Simulation summary

Calculations on the etch step (*O)3SiF + HF(g) → (*O)2SiF2 + *OH (HF breaking the Si-O back bond; biaxially strained by -2%) on α-cristobalite SiO2(101) with 4.9 single silanols per nm² (1.57 nm² cell) with HSE06-D3(BJ)//r2SCAN+rVV10 (remark: not checked against measurements) yield an adsorption energy before reaction (negative if bound) of -0.63 eV, a reaction energy (from the separated reactants to the product) of 0.26 eV and a reaction energy (from the separated reactants to the product, at the best site found) of -0.31 eV.